DFT results

CH2N adsorbed on the Si-terminated Mo3Si(110) surface pre-covered by 11.8 N nm⁻², in-plane cell area 1.35 nm² | optB88-vdW//rev-vdW-DF2 (remark: the same calculation in rev-vdW-DF2 missed its lab check on clean surfaces; the surface itself rearranges; the layer rearranges into a higher form than its reference, and a lower one may exist; the layer has a lower arrangement that the search missed; may include a further rebuilding of the surface) | ΔEf (vs. CH4(g), NH3(g), H2(g)): 0.66 eV | adsorption energy difference from the bare surface (positive if weaker): -0.26 eV
one iridium atom adsorbed on the (211) surface of iridium already carrying 3.7 oxygen atoms per square nanometer, in-plane cell area 1.09 nm² | RPBE//rev-vdW-DF2 (remark: the same calculation in rev-vdW-DF2 missed its lab check on clean surfaces) | formation energy, Ir(s) reference: 0.79 eV | adsorption energy difference from the bare surface (positive if weaker): 0.32 eV
extra hydrogen atom in an interstitial position near the boundary between Al2O3 (amorphous) and In2O3(001) (bixbyite), 2.1 Å into the amorphous Al2O3 from interface 1, bonded to 1 O at charge +1, bonded to 1 Al at charge -1, Fermi level at the VBM of bixbyite In2O3, against H2 molecules | r2SCAN meta-GGA (remark: one site in one model; not checked against measurements) | E_f (q = +1): -2.62 eV | E_f (q = -1): 4.16 eV
Rh(CH2CHCHCH) adsorbed on Rh(100) | rev-vdW-DF2 (remark: this method missed its lab check) | formation energy relative to Rh(s), CH4(g) and H2(g): 3.48 eV
interstitial O near the interface of monoclinic HfO2(001) on amorphous SiO2, 2.2 Å into the monoclinic HfO2 from interface 1, bonded to 2 Hf + 1 O at charge +2, bonded to 2 Hf + 1 Si at charge -2, Fermi level at the VBM of monoclinic HfO2, against O2 molecules | r2SCAN meta-GGA (remark: one site in one model; the defect moves or rebonds away from this site; not checked against measurements) | E_f (q = 0): 1.21 eV
CuH adsorbed on Al/Cu-terminated θ-CuAl2(101) | optB88-vdW//rev-vdW-DF2 (remark: the same calculation in rev-vdW-DF2 missed its lab check) | formation energy relative to Cu(s) and H2(g): -0.06 eV
vacant O site near the interface of SiO2 on both polar faces of Al0.25Ga0.75N, 1.4 Å into the amorphous SiO2 from interface 1, the metal face, (0001), of Al0.25Ga0.75N against SiO2, at a site bonded to 1 Ga + 2 Si, Fermi level at the VBM of Al0.25Ga0.75N, against O2 molecules | HSE06 hybrid DFT (remark: one site in one model; includes a wider rearrangement of the stack; the carrier is trapped on other atoms nearby; not converged with the cell's size; not checked against measurements) | E_f (q = +1): 2.07 eV
Rh(PF3) adsorbed on Si-terminated MnP-type RhSi(011) (axes b < a < c) precovered with 15.2 Si per nm², 1.58 nm² cell | r2SCAN+rVV10//rev-vdW-DF2 (remark: the same calculation in rev-vdW-DF2 missed its lab check on clean surfaces) | formation energy relative to Rh(s), HF(g), PH3(g) and H2(g): -4.18 eV | adsorption energy difference from the bare surface (positive if weaker): -1.34 eV
self-trapped holes (a peroxide at charge +2) in amorphous In-Zn oxide (In:Zn = 5:1), localized on atoms within a few Å of an O site at the valence band maximum, initial O–In 2.16, 2.16, 2.25, 2.49 Å, EF = E_CBM, referenced to the defect-free film | HSE06 hybrid DFT (remark: a learned potential made the glass; not checked against measurements, and a related check on crystals missed; one site in one model) | E_f (q = +2): 2.19 eV
near-interfacial C_i defect in the Al2O3-on-4H-SiC(0001) structure, 4.0 Å into the amorphous Al2O3 from interface 2, the C face, (000-1), of 4H-SiC against Al2O3, bonded to 1 Al + 2 O at charge +2, bonded to 5 Al at charge -4, Fermi level at the VBM of 4H-SiC, against graphite | HISS (remark: one site in one model; includes a wider rearrangement of the stack; its depth differs with its charge; not checked against measurements) | E_f (q = -3): 11.55 eV
interstitial oxygen near the interface between amorphous HfO2 and the underlying amorphous In3GaZn2O8, 4.3 Å into the amorphous In3GaZn2O8 from interface 2, bonded to 1 In + 2 O at charge +2, bonded to 3 In + 1 Zn at charge -2, Fermi level at the VBM of amorphous In3GaZn2O8, against O2 molecules | HISS (remark: one site in one model; includes a wider rearrangement of the stack; not converged with the cell's size; not checked against measurements) | E_f (q = -1): 3.35 eV | E_f (q = -2): 4.65 eV
interstitial B near the interface of HfO2/SiO2 on Si(001) (model 2), 0.0 Å into the amorphous SiO2 from interface 3, the second interface of SiO2 with HfO2, bonded to 2 O at charge +3, bonded to 2 Hf + 1 O at charge -1, Fermi level at the VBM of Si, against α-rhombohedral B | HSE06 hybrid DFT (remark: one site in one model; not converged with the cell's size; its depth differs with its charge; not checked against measurements) | E_f (q = +2): 1.72 eV